| Compound | Symmetry | Method | Formation energy [eV per atom] |
|---|---|---|---|
| Cd4Be3S6Se | R3m | DFT (r2SCAN) | -0.8 |